First-principles data

| compound | space group | case | functional | mean nearest-neighbour (NN) spacing [Å] | average Cd-site bond length (3 nearest neighbors) [Å] |
|---|---|---|---|---|---|
| SnCdSeTe | Pmn2_1, #31 | with the lattice vectors of SnGeSeTe | rVV10 | 2.811 | 2.895 |